model SiOCH: methylated a-SiO2, 2.8 Si-CH3 nm⁻², 1.4 OH nm⁻², reaction O-H* + Ir(acac)3 → O-Ir(acac)2* + Hacac (Ir(acac)3 = tris(acetylacetonato)iridium) at a full inhibitor layer of (dimethylamino)trimethylsilane (bound by SiMe3(NMe2) + H* → SiC3H9* + C2H7N; 0.7 per nm²), 1.45 nm² cell, gas at 10 Pa
functional: transition-state theory on rev-vdW-DF2//r2SCAN+rVV10
remark: not checked against measurements; crowded by its periodic images; one patch of a glass that a learned potential made; the slab may have a lower form; with estimated vibrations
log10 of the net rate per site in s⁻¹, ignoring competing reactions (150 °C): -26.1
log10 of the net rate per site in s⁻¹, ignoring competing reactions (250 °C): -21.2
log10 of the net rate per site in s⁻¹, ignoring competing reactions (350 °C): -18.4

bare tungsten(110), (cyclopentadienyl)trimethoxohafnium adsorbed on a full inhibitor layer of aniline (bound by aniline → C6H6N* + ½ H2; 2.7 per nm²), 1.48 nm² cell, gas at 10 Pa
functional: transition-state theory on rev-vdW-DF2//r2SCAN+rVV10
remark: not checked against measurements; with estimated vibrations
log10 of the equilibrium fractional coverage by the intact molecule, ignoring reactions (250 °C): -8.1

bare ruthenium(0001), reaction AlH3(NMe3) → AlH2(NMe3)* + H* (AlH3(NMe3) = trihydrido(trimethylamine)aluminium) at a full inhibitor layer of butanethiol (bound by BuSH → C4H9S* + ½ H2; 5.7 per nm²), less one molecule per cell,, 1.57 nm² cell
functional: r2SCAN+rVV10
remark: not checked against measurements; other bonds change too
reaction energy (from the separated reactants to the adsorbed products): -2.12 eV

bare copper(111), reaction [C8H17O3P]H* + Ru(EtCp)2 → [C8H17O3P]Ru(EtCp)* + EtCpH (Ru(EtCp)2 = bis(ethylcyclopentadienyl)ruthenium) at a full inhibitor layer of octylphosphonic acid (bound by OctPO3H2 → PC8H18O3* + ½ H2; 5.4 per nm²), 1.48 nm² cell
functional: r2SCAN+rVV10
remark: not checked against measurements; from a constrained structure, not a true saddle
transition-state energy (relative to the separated reactants): 11.24 eV
activation barrier (from the adsorbed state): 11.73 eV

OH-terminated monoclinic HfO2(-111) (2.3 terminal and 2.3 bridging OH nm⁻²), reaction O-H* + HfCp(NMe2)3 → O-Hf(C5H5)(NMe2)2* + HNMe2 (HfCp(NMe2)3 = (cyclopentadienyl)tris(dimethylamido)hafnium), 1.31 nm² cell, gas at 10 Pa
functional: transition-state theory on HSE06-D3(BJ)//r2SCAN+rVV10
remark: not checked against measurements
Arrhenius activation energy of desorption of the gaseous product (250 °C): 0.59 eV
log10 of the rate constant of desorption of the gaseous product in s⁻¹ (250 °C): 12.9

bare TiN(100), reaction [C4H9S]* + Ru(cymene)(chd) → [C4H9S]Ru(cymene)* + chd (Ru(cymene)(chd) = (1,3-cyclohexadiene)(p-cymene)ruthenium) at a full inhibitor layer of butanethiol (bound by BuSH → C4H9S* + ½ H2; 5.6 per nm²), 1.78 nm² cell, gas at 10 Pa
functional: transition-state theory on rev-vdW-DF2//r2SCAN+rVV10
remark: not checked against measurements; from a constrained structure, not a true saddle; its electronic state is in doubt; the final products' energy is unknown; the reference layer relaxed to a lower form; with estimated vibrations
log10 of the net rate per site in s⁻¹, ignoring competing reactions (150 °C): -79.8
log10 of the net rate per site in s⁻¹, ignoring competing reactions (250 °C): -65.0
log10 of the net rate per site in s⁻¹, ignoring competing reactions (350 °C): -55.0

a-Si3N4 with 4.3 NH2/nm² and 4.3 NH/nm², tetrakis(dimethylamido)hafnium adsorbed on a full inhibitor layer of octylphosphonic acid (bound by OctPO3H2 + NH2* → PC8H18O3* + NH3; 4.3 per nm²), 1.16 nm² cell, gas at 10 Pa
functional: transition-state theory on r2SCAN+rVV10
remark: not checked against measurements; one patch of a glass that a learned potential made; the slab has a lower form; with estimated vibrations
log10 of the equilibrium fractional coverage by the intact molecule, ignoring reactions (250 °C): -10.1